DFT results

amorphous SiO2 with 4.1 Si-CH3 per nm², surface O atom (bonded to 2 Si; 2.8 Å below the adsorbate-free surface's top heavy atom) beside reacted RuO4 (turned into CH3O4Ru (with CH3 from the slab, on Si)), coverage 0.69 per nm² / r2SCAN ΔSCF on r2SCAN+rVV10 geometries (remark: its lab check passed, but had no case like this; one small patch, and a learned potential made the glass; other products may be lower) / O 1s BE (vs. E_vac of the adsorbate-free surface, one-point calibration to experiment) 537.36 eV / O 1s binding energy shift relative to the substrate peak 0.02 eV / initial-state O 1s chemical shift referenced to the substrate signal -0.11 eV / ΔBE_final(O 1s) vs. substrate peak 0.13 eV
bare m-HfO₂(1̄11) surface, surface O atom (bonded to 3 Hf, and to Mo of the adsorbate; 0.4 Å below the adsorbate-free surface's top heavy atom) beside reacted MoF6 (split into F5Mo (on Hf and O) and F (on Hf)), adsorbate coverage of 0.76 per nm² / HSE06 ΔSCF on r2SCAN+rVV10 geometries (remark: its lab check passed, but had no case like this; other products may be lower) / O 1s BE (vs. E_vac of the adsorbate-free surface, one-point calibration to experiment) 535.76 eV / O 1s binding energy shift relative to the substrate peak 0.27 eV
hydroxyl-terminated MgO(111) with 13.1 bridging OH groups per square nanometer, O atom (in CH3O3S; bonded to S, and to 3 Mg of the surface) of the adsorbed product of the step OH* + MeSO3H → O3SMe* + H2O, adsorbate coverage of 1.09 per nm² / r2SCAN ΔSCF on r2SCAN+rVV10 geometries (remark: its lab check passed, but had no case like this; the product may have lower forms) / O 1s BE (vs. E_vac of the adsorbate-free surface, one-point calibration to experiment) 535.51 eV / O 1s binding energy shift relative to the substrate peak 3.28 eV / initial-state O 1s chemical shift referenced to the substrate signal 2.94 eV / ΔBE_final(O 1s) vs. substrate peak 0.34 eV
Mo(110), with half a layer of O in threefold hollows (2×1), O atom (bonded to C and Hf, and to Mo of the surface) of intact adsorbed Hf(OMe)4, coverage 0.89 per nm² / r2SCAN ΔSCF on r2SCAN+rVV10 geometries (remark: its lab check passed, but had no case like this) / O 1s XPS peak position on a Fermi-referenced binding-energy scale calibrated with one measured line 531.49 eV
a-SiO₂ with Pt(111) top and bottom electrodes, O atom (bonded to 1 Si at 1.62 Å and 2 Pt at 2.15 to 2.23 Å; 1.7 Å into the amorphous SiO2 from the electrode's outer plane) in a stack / PBEsol ΔSCF on r2SCAN geometries (remark: atoms' shifts narrowly missed their lab check; one small model of the interface; the stack has a lower, rebuilt form; the oxide's binding energies are probably too high) / Fermi-level-referenced O 1s binding energy (calibrated with one measured line) 530.06 eV
hydroxylated α-Al2O3(0001), with 15.3 bridging OH per nm², surface O atom (bonded to H and 2 Al, and to Ge of the adsorbate; donating 2 H bonds to O; 0.1 Å above the adsorbate-free surface's top heavy atom) beside intact adsorbed GeCl2, coverage 0.73 per nm² / r2SCAN ΔSCF on r2SCAN+rVV10 geometries (remark: its lab check passed, but had no case like this) / O 1s BE (vs. E_vac of the adsorbate-free surface, one-point calibration to experiment) 536.20 eV / O 1s binding energy shift relative to the substrate peak 1.96 eV / initial-state O 1s chemical shift referenced to the substrate signal 1.89 eV / ΔBE_final(O 1s) vs. substrate peak 0.07 eV
Ti₃AlC(001)/monoclinic HfO₂(001)/Ti₃AlC(001), added O atom (bonded to 2 Hf at 2.04 to 2.09 Å and 1 Ti at 2.41 Å; 2.1 Å into the monoclinic HfO2(001) from the electrode's outer plane) at interstitial O (2.1 Å into the monoclinic HfO2(001) from the electrode's outer plane) in a stack / r2SCAN ΔSCF (remark: atoms' shifts narrowly missed their lab check; one small model of the interface; includes a wider rearrangement of the stack; the stack's own moments are left out; the oxide's binding energies are probably too high) / Fermi-level-referenced O 1s binding energy (calibrated with one measured line) 530.48 eV
Si0.5Ge0.5(100), with OH on each dimer's Si and H on its Ge, on alternate sides of the row, O atom (in ClMoO2; bonded to Mo; accepting an H bond from O; one of 2 alike) of the adsorbed product of the step O-H* + MoO2Cl2 → O-MoO2Cl* + HCl, coverage 0.82 per nm² / PBEsol ΔSCF on r2SCAN+rVV10 geometries (remark: its lab check passed, but had no case like this; one random arrangement of the alloy; the product may have lower forms; less sure, as electrons probably drifted into a level that the hole pulls down) / O 1s BE (vs. E_vac of the adsorbate-free surface, one-point calibration to experiment) 535.59 eV
hydroxyl-terminated wurtzite ZnO(0001) with bridging OH at a surface density of 5.6 nm⁻², O atom (in C2H3O2; bonded to C, and to Zn of the surface; one of 2 alike) of reacted acetic acid (split into C2H3O2 (on Zn) and H (on O)), adsorbate coverage of 0.92 per nm² / HSE06 ΔSCF on r2SCAN+rVV10 geometries (remark: the slab has an unscreened polarization field; the slab's own field lowers the top's lines by roughly 0.2 eV against the substrate's; other products may be lower) / O 1s BE (vs. E_vac of the adsorbate-free surface, one-point calibration to experiment) 535.13 eV / O 1s binding energy shift relative to the substrate peak 2.01 eV
clean CoSi₂(111) surface with Si–Co–Si trilayer termination, O atom (in C3H5O; bonded to C, and to Si of the surface) of reacted EtCOOH (split into C3H5O (on Co and Si) and OH (on Si)), adsorbate coverage of 0.91 per nm² / RPBE ΔSCF on r2SCAN+rVV10 geometries (remark: its lab check passed, but had no case like this; other products may be lower) / O 1s XPS peak position on a Fermi-referenced binding-energy scale calibrated with one measured line 531.68 eV
pristine iridium (111) substrate, O atom (bonded to H and C, and to Ir of the surface; donating an H bond to O) of intact adsorbed hexafluoroacetylacetone (enol), adsorbate coverage of 0.98 per nm² / r2SCAN ΔSCF on r2SCAN+rVV10 geometries (remark: its lab check passed, but had no case like this) / O 1s XPS peak position on a Fermi-referenced binding-energy scale calibrated with one measured line 532.17 eV
pristine am-InGaZnO₄ surface, surface O atom (bonded to Ga and In, and to Zn of the adsorbate; 1.0 Å below the adsorbate-free surface's top heavy atom; one of 2 alike) beside reacted ZnEt2 (split into C2H5Zn (on O) and C2H5 (on In)), adsorbate coverage of 0.86 per nm² / PBEsol ΔSCF on r2SCAN+rVV10 geometries (remark: its lab check passed, but had no case like this; one small patch, and a learned potential made the glass; other products may be lower) / O 1s BE (vs. E_vac of the adsorbate-free surface, one-point calibration to experiment) 535.94 eV / O 1s binding energy shift relative to the substrate peak -0.14 eV